Simulation summary

Calculations on VNO₂F₆ (Cmmm) (pressure: 4 GPa) with DSH yield a computed direct band gap of 7.832 eV.